Computed values

| Formula | Symmetry | System | Method | Result |
|---|---|---|---|---|
| Au | I4/mmm, No. 139 | - | LDA | c44 55.57 GPa |
| Cd3Zn3STe5 | P3m1, No. 156 | in the Hg3Zn3STe5 lattice | PBEsol+D3(BJ) | calculated VBM–CBM gap 0.6 eV |